Simulation summary

r2SCAN gives CuNi2S4 in Fd-3m an E$_{form}$ of -0.4 eV/atom.

r2SCAN predicts that Zr$_{2}$IrAu$_{3}$ in Amm2 has a shear elastic modulus of 63 GPa and a modulus of elasticity of 168 GPa.

BEEF-vdW, on RPBE's structures gives the (001) surface of RuPdAl$_{2}$ in Pmma a ΔE$_{ads}$ of H* (DFT, BEEF-vdW) of -0.10 eV, a CO adsorption energy (BEEF-vdW) of -0.86 eV and a BEEF-vdW adsorption energy difference E$_{ads}$(H) − E$_{ads}$(CO) of 0.77 eV.

r2SCAN with spin-orbit coupling gives AgAu$_{3}$Sc$_{4}$O$_{8}$ in P6$_{3}$/mmc a r2SCAN spin splitting at the valence band maximum of 0.000 meV, a coefficient of the k-linear term in the valence-band-edge spin splitting calculated with r2SCAN of 0.00 eV Å, a Rashba-like share of the spin pattern at the top of the valence band (r2SCAN meta-GGA) of 0.00 %, a conduction-band-edge spin splitting calculated with r²SCAN of 0.000 meV and a linear spin-splitting coefficient at the conduction band minimum (r2SCAN) of 0.00 eV Å.

HSE06 predicts that Dy3InSe6 in Pnnm (remark: 4f levels left out) has a theoretical smallest valence-to-conduction band separation at the same k-point of 1.38 eV and a theoretical band-gap energy (incl. SOC) of 1.33 eV.

RPBE gives the (101) surface of HfCu$_{6}$Ga$_{6}$ in Immm a non-dissociative NH$_{3}$ adsorption energy with the RPBE functional of -0.93 eV.

r2SCAN gives Hf2N2Te in C2/c a net spin moment of 0.0 Bohr magnetons per atom.

PET-MAD, on structures that it relaxed and DFT didn't predicts that the (10-10) surface of AuTi3N2 in P63/mmc (remark: on (10−10), with the saddle 0.77 eV below the gas) has a MLIP activation barrier E$_{a}$ for H$_{2}$O dissociation from the gas phase at MLIP-optimized geometries of 0.00 eV.

r2SCAN predicts that the (100) surface of Sr$_{12}$PbBi$_{5}$PtSc$_{5}$O$_{36}$ in P1 (remark: may be polar) has a surface energy of 1.2 J/m².

r2SCAN gives RbCuS$_{4}$ in C2/c a net spin moment of 0.0 Bohr magnetons per atom.

r2SCAN predicts that the (001) surface of CaCuN in P4$_{2}$/mmc has a surface energy of 1.3 J/m².

r2SCAN gives dicobalt germanide in I4/mmm a cell volume per atom of 12 A^3/atom.